[r²SCAN+rVV10] parallel bilayer of InSe with its upper layer shifted 5/12 of the cell's long diagonal from AbbA AbbA stacking, at -2% biaxial strain, sites lettered from the bottom, anions in capitals, AbbA BccB is at 1/3 (remark: not checked against measurements): stacking energy relative to AbbA BccB = 9.33 meV per unit cell, interlayer gap Δz between the interfacial atomic planes = 3.235 angstrom, electrostatic potential step Δφ across the slab (vacuum above minus below) = -3.5 mV